Calculated properties

rubidium copper palladium sulfide (Rb2CuPd2S4) [Fmmm] / r²SCAN+rVV10 / compression modulus 30 GPa
Co-Ni-Be compound CoNiBe2 [P4/mmm] / r²SCAN+rVV10 / compression modulus 210 GPa
Fe-Co-Ga compound FeCoGa [P-3m1] / r2SCAN / compression modulus 155 GPa
titanium vanadium nitride (Ti4VN5) [I4/m] / r2SCAN / compression modulus 287 GPa
nickel zirconium sulfide (Ni2Zr3S6) [R3c] / r²SCAN+rVV10 / compression modulus 94 GPa
TaO2 [I41/amd] / r2SCAN / compression modulus 218 GPa
As2 Mg1 O6 Ti1 [P3m1] / r2SCAN / compression modulus 93 GPa
Bi1 Cl6 Sb1 [Pmn21] / r2SCAN / compression modulus 8 GPa
O6 Rb1 Te2 [R-3m] / r2SCAN / compression modulus 111 GPa
Cu-Ag-Zn compound Cu6AgZn6 [I4/mmm] / r2SCAN / compression modulus 131 GPa
Ti-Co-Bi compound Ti6CoBi2 [P-62m] / PBEsol / compression modulus 118 GPa
actinium palladium germanide (AcPdGe3) [I4mm] / PBEsol / compression modulus 97 GPa